Simulation summary

Within DFT (PBEsol), copper diselenide in Pnnm, orthorhombic (-0.8% (001) biaxial strain) is found to have a computed band-gap energy of 0.00 eV. When unstrained CuSe2 (phase not stated) is measured, the band gap is 0 eV (a metal, no gap).
Within DFT (PBE), high-temperature tetragonal lanthanum cuprate is found to have a computed band-gap energy of 0.00 eV.
Ag3Ru3Mo2 in Amm2, orthorhombic (shear strain of +5.4% between the [001] and [010] directions) was studied in DFT (PBEsol), where its computed band-gap energy equals 0.00 eV.
A two-dimensional (2D) nanosheet of molybdenum dibromide dioxide (in-plane ε_xx = ε_yy = +1%) was studied in DFT (PBE), where its computed band-gap energy equals 1.59 eV.
Within HSE06 hybrid DFT, a two-dimensional (2D) nanosheet of GST124 (in-plane ε_xx = ε_yy = +2%) is found to have a computed band-gap energy of 0.41 eV.
Within WC, HfZnCu2Se4 in I-4, tetragonal is found to have a computed band-gap energy of 0.99 eV.
Within HSE06@PBE, K2TeOF4 in Cmcm, orthorhombic (pressurized to 20 GPa) is found to have a computed band-gap energy of 5.89 eV.
Within GFN1-xTB (tight binding), AgI in F-43m (started as zinc blende) is found to have a computed band-gap energy of 2.67 eV. As measured, it has a band gap of 2.8 eV (zincblende).
Within PBE+D3(BJ), Ti2VS4Se2 in P3m1 (-3% biaxial strain in the (0001) plane, other dimensions held) is found to have a computed band-gap energy of 0.00 eV.
TiMgGeO5 in Amm2, orthorhombic (+4.5% (100) biaxial strain) was studied in HSEsol, where its computed band-gap energy equals 3.85 eV.
CdPb3TeSe3 in Cm was studied in DFT (PBE), where its computed band-gap energy equals 0.00 eV.
Within HSE06@PBE, Cd3STe2 in Cm, monoclinic (pressurized to 0.5 GPa) is found to have a computed band-gap energy of 0.98 eV.